[HSEsol] CuSiB6 (Pbca, #61): calculated minimum direct energy gap = 1.92 eV, calculated density = 3.73 g/cm³, E_hull (compound itself excluded from the hull) = 35 meV/atom
[r2SCAN] LiCN (R3m, #160): calculated minimum direct energy gap = 5.36 eV